Calculated properties

[PBEsol ΔSCF on r²SCAN geometries] baddeleyite-type hafnium oxide, Br_O, charge -1, on the O site with 3 Hf at 2.04 to 2.14 Å, atom: Hf with 6 O at 2.12 to 2.32 Å and 1 Br at 2.49 Å, 2.5 Å from the defect (remark: such values missed their lab check, which had only other elements; the frozen core may make Hf's shifts 10 to 20% too large; less sure, as charge may have moved towards the hole): Hf 4f binding energy shift with respect to the pristine bulk = -1.76 eV
[r²SCAN ΔSCF] hafnon (hafnium silicate), (P_Si–Vac_O) defect complex, charge +1, atom: Hf with 7 O at 2.04 to 2.25 Å, 2.2 Å from the defect (remark: such values missed their lab check, which had only other elements; the frozen core may make Hf's shifts 10 to 20% too large): Hf 4f binding energy shift with respect to the pristine bulk = 0.47 eV, initial-state contribution to the Hf 4f core-level shift relative to the perfect crystal = 0.59 eV, final-state term of the Hf 4f CLS (referenced to the defect-free bulk) = -0.12 eV